Computed values

Sn2Ge3 in R3m by PET-OMat-S (machine-learned potential) → Debye temperature from elastic wave velocities 252.2 K